Simulation summary

| crystal | symmetry | theory | shear modulus (Hill average) [GPa] | Young's modulus (Hill average) [GPa] | Poisson's ratio (Hill average) | longitudinal speed of sound in a polycrystal [km/s] | transverse speed of sound in a polycrystal [km/s] |
|---|---|---|---|---|---|---|---|
| Ga2SrO4 | P21/m, #11 | PBEsol | 65.49 | 169.1 | 0.291 | 6.236 | 3.385 |